First-principles data

With DD-PBE0 on HSE06 geometries, we obtain for interstitial Ta in Si (charge +1, spin 1, about C3v symmetry, nucleus: Si with 4 Si at 2.33 to 2.44 Å and 1 Ta at 2.49 Å, 2.49 Å from the atom with the most spin, mean of 3 alike) (remark: the ground state is unsure; sensitive to the k-mesh) a Voronoi spin population of the atom of 0.056 electrons.

Calculations on a pair made of a substitutional B impurity at the Si site and a substitutional C impurity at the N site in beta-Si₃N₄ (charge +1, spin 1/2, on the N site with 3 Si at a mean 1.73 Å, about C1 symmetry, nucleus: Si with 4 N at 1.70 to 1.90 Å, 2.71 Å from the atom with the most spin) with PBEsol on HSE06 geometries yield a Voronoi spin population of the atom of 0.007 electrons.

With DD-PBE0 on HSE06 geometries, we obtain for a pair made of antisite C on the Si sublattice and a Si-site vacancy in 4H-SiC (4H polytype, charge -2, spin 1, on the hexagonal site of Si and the quasi-cubic site of Si, about C1 symmetry, nucleus: Si with 4 C at 1.87 to 1.91 Å, 1.89 Å from the atom with the most spin, mean of 2 alike) a Voronoi spin population of the atom of 0.009 electrons.

With DFT-HSE06, we obtain for a substitutional Al impurity at the Hf site in HfO₂ (Pca2₁) (charge 0, spin 1/2, about C1 symmetry, nucleus: Hf with 7 O at 2.01 to 2.36 Å, 2.36 Å from the atom with the most spin) (remark: a lower, rearranged state exists; the electron may be partly the host's own) a Voronoi spin population of the atom of -0.007 electrons and an integrated d spin density inside the atomic PAW sphere of -0.006 electrons.

Calculations on a pair made of a substitutional Al impurity at the Si site and a substitutional Ge impurity at the Si site in α-quartz SiO₂ (charge 0, spin 1/2, about C1 symmetry, nucleus: Si with 4 O at 1.60 to 1.62 Å, 3.89 Å from the atom with the most spin) with DD-PBE0 on HSE06 geometries (remark: HSE06, which gave the structure, may spread the hole too far) yield a Voronoi spin population of the atom of 0.000 electrons.